Computed values

GdFeIn<sub>12</sub>Se<sub>21</sub> [P1, no. 1] by HSE06 → calculated band gap 1.40 eV
K<sub>2</sub>BeC<sub>6</sub>H<sub>3</sub> [P-3c1, no. 165] by HSE06 → calculated band gap 0.00 eV
NaInTe<sub>2</sub> [R-3m, no. 166] by HSE06 → calculated band gap 0.52 eV
Si<sub>39</sub>C<sub>41</sub> [C2, no. 5] by r2SCANh → calculated band gap 2.16 eV